{"formula": "gallium zinc oxide (amorphous, 2 Ga per 1 Zn)", "case": "O atom (bonded to 3 Ga; 3.25 Å from the defect) at an O vacancy holding one H (charge +1; as H on metal; the missing O was bonded to 2 Ga and 1 Zn; nearest metals Ga at 1.6 Å, Zn at 1.9 Å, Ga at 2.1 Å, Zn at 3.4 Å and Zn at 3.7 Å)", "xc": "HSE06 on r2SCAN geometries", "remark": "such values missed their lab check; a learned potential made the glass", "¹⁷O NMR quadrupolar coupling parameter C_Q [MHz]": 3.89}
{"formula": "amorphous In-Ga-Zn-O (In:Ga:Zn = 1:1:2)", "case": "O atom (of a hydroxyl; neighbours Zn at 2.08 Å (which has 4 O), Zn at 2.11 Å (4 O), In at 2.13 Å (5 O); H at 0.988 Å; 0.99 Å from the defect) at interstitial H (charge +1; as a hydroxyl; nearest metals Zn at 2.4 Å, Zn at 2.6 Å, Ga at 2.6 Å, In at 2.8 Å and Ga at 2.8 Å)", "xc": "HSE06 on r2SCAN geometries", "remark": "such values missed their lab check; a learned potential made the glass", "¹⁷O NMR quadrupolar coupling parameter C_Q [MHz]": -4.90, "electric-field-gradient (EFG) asymmetry η": 0.19}
{"formula": "indium gallium oxide (amorphous, 1 In per 5 Ga)", "case": "O atom (bonded to 3 Ga; 3.36 Å from the defect) at interstitial H (charge +1; as a hydroxyl; nearest metals Ga at 2.3 Å, Ga at 2.6 Å, Ga at 2.8 Å, Ga at 2.8 Å and Ga at 2.8 Å)", "xc": "LAK on r2SCAN geometries", "remark": "such values missed their lab check; a learned potential made the glass; the sign means little, as η is near 1", "¹⁷O NMR quadrupolar coupling parameter C_Q [MHz]": 3.41}
{"formula": "indium zinc oxide (amorphous, 2 In per 1 Zn)", "case": "O atom (bonded to 2 In and 2 Zn at 1.95 to 2.29 Å), quenched sample no. 4, free of defects", "xc": "HSE06 on r2SCAN geometries", "remark": "such values missed their lab check; a learned potential made the glass", "¹⁷O NMR quadrupolar coupling parameter C_Q [MHz]": 1.51}